First-principles data

## Mo15Si2Sb10 (Cm), middle pair
GGA-PBEsol results
D(E) averaged from about 0.4 eV below to about 0.4 eV above E_F: 0.572 states/eV per atom
defect–defect interaction energy (negative if attractive): -0.067 eV

## spinel SnGe2N4
DFT-LDA results
V/N: 11.1 A^3/atom

## ZnS (P3m1), Ge substituting for Zn (site 2 of 8), 12.5% Ge
SCAN+rVV10 results
remark: doubtful: the cells may differ in a second way, such as a distortion that only some of them made, so their differences needn't come from the stated change
theoretical max. energy gap near E_F: 1.764 eV
theoretical occupied-unoccupied gap: 1.764 eV
expt.: undoped ZnS (phase not stated): band gap 3.68 eV (300 K, direct)

## Sr2CoWO6 (I4/m)
PBEsol+DMFT results
remark: not the ground state
largest long-lived d-shell local moment in the paramagnetic state: 2.832 μB
max. instantaneous d moment: 2.870 μB

## ScFeC2 (scandium iron carbide) (P4/nmm), (100) surface plane, 5.0 Å thick film
r2SCAN+rVV10 results
D(E) averaged from about 0.2 eV below to about 0.2 eV above E_F: 0.410 states/eV per atom
spin polarisation near the Fermi level: -17.88 %
maximum spin magnetic moment on a single atom: 2.876 μB

## Sr-Sn compound Sr2Sn, film, in (001) orientation,, roughly 10 Å in thickness, outermost Sr sites occupied by Ba
HISS results
ionization potential: 2.33 eV

## Ga7P3As3Sb (R3m), aluminum atom occupying a gallium lattice site (Al_Ga) (site 5 of 7), 1 in every 21 substituted
r²SCAN results
cell length a: 3.988 Å
unit-cell parameter c: 68.50 Å
doped-site bond distance d_avg, averaged over the 4 nearest neighbours: 2.427 Å
relative variation of the volume per atom: 0.035 %

## L12 Fe3Ni, neutral iron on the nickel site (Fe_Ni), 32-atom supercell, Ni-rich conditions
r²SCAN results
E_form: 0.34 eV